Calculated properties

## Pt4Pd3 (space group Immm), (010) surface plane, d_slab = 9.8 Å
r²SCAN results
surface energy γ: 1.90 J m-2

## Ta3WMo (space group C2/m), (010) surface plane, d_slab = 6.8 Å
r²SCAN results
surface energy γ: 2.97 J m-2